Simulation summary

Q: What does r2SCAN meta-GGA give for Si substituting for Hf near the a-HfO2/a-In3GaZn2O8 interface (0.2 Å from interface 1 in a-In3GaZn2O8, coordinated by 6 O) (remark: one site in one model; the glass itself may hold the carrier; includes a wider rearrangement of the stack; involves a charge at which the stack's own anions bond to each other; not converged with the cell's size; the same calculation in HSE06 missed its lab check)?
A: The defect level (+2/0) above E_V of a-In3GaZn2O8 is 0.03 eV.